We ran r2SCAN on BaPtP2 (Cm) and found that its volume is 24.0 A^3/atom.